Calculated properties

a-SiBON (28.3 at.% Si, 12.7 at.% B, 26 at.% O and 33.1 at.% N) by r2SCAN+rVV10 (remark: a learned potential made the glass) -> density 2.542 g/cm^3, Young's modulus of elasticity 145 GPa, avg. CN of cations 3.68, bond length (mean) 1.630 Å, formation energy E_f -1.71 eV per atom
amorphous tantalum zirconium titanium oxide (Ta0.4Zr0.4Ti0.2O2.2) by r2SCAN+rVV10 (remark: a learned potential made the glass) -> density 6.401 g/cm^3, Young's modulus of elasticity 113 GPa, avg. CN of cations 6.09, bond length (mean) 2.039 Å, formation energy E_f -3.32 eV per atom